According to HSE06, a molybdenum-on-indium substitution (Mo_{In}) in zinc-blende indium(III) phosphide (lowest formation energy configuration for each q) (remark: the spin is unsure; a doubtful electronic state) has a CTL (+1/0) referenced to the valence band edge, cell volume changed hydrostatically by -1.5% of 1.024 eV, a CTL (+1/0) referenced to the valence band edge, cell volume changed hydrostatically by +1.5% of 1.059 eV, a (+1/0) charge transition level above the VBM at -2% biaxial strain in the (001) plane of 0.931 eV, a (+1/0) charge transition level above the VBM at +2% biaxial strain in the (001) plane of 0.929 eV, a Fermi level above EV at which the stable charge state changes between +1 and 0, at -1% strain under uniaxial stress along [110] of 0.981 eV and a Fermi level above EV at which the stable charge state changes between +1 and 0, at +1% strain under uniaxial stress along [110] of 1.020 eV.
At the HSE06 level, the sulfur–fluorine complex (S_{O}–F_{i}) in monoclinic hafnia [No. 14] (lowest formation energy configuration for each q) (remark: not checked against measurements) shows a CTL (+1/-1) referenced to the valence band edge, cell volume changed hydrostatically by -1.5% of 2.713 eV, a CTL (+1/-1) referenced to the valence band edge, cell volume changed hydrostatically by +1.5% of 2.832 eV, a (+1/-1) charge transition level above the VBM at -2% biaxial strain in the (001) plane of 2.968 eV, a Fermi level above EV at which the stable charge state changes between +1 and -1, at -1% strain under uniaxial stress along [100] of 2.760 eV and a Fermi level above EV at which the stable charge state changes between +1 and -1, at +1% strain under uniaxial stress along [100] of 2.776 eV.